We ran PBEsol on HSE06 geometries on iron at the gallium position in InGaZnO4 (IGZO) (space group P2/m, #10) (Ga and Zn ordered in rows, charge +1, spin 2, about Cs symmetry, nucleus: In with 6 O at 2.13 to 2.33 Å, 3.66 Å from the atom with the most spin, mean of 2 alike) (remark: the sign means little, as η is near 1) and found that its quadrupole coupling eQVzz/h of ¹¹⁵In is 180 MHz. When an indium-site vacancy in bixbyite indium oxide (space group Ia-3, #206) (charge +1, spin 1, on the In site with 6 O at a mean 2.19 Å, about C1 symmetry, nucleus: In with 6 O at 2.07 to 2.29 Å, 2.29 Å from the atom with the most spin) is calculated with PBEsol on HSE06 geometries (remark: a lower, rearranged state exists; the state is in doubt; the sign means little, as η is near 1), the quadrupole coupling eQVzz/h of ¹¹⁵In is 144 MHz.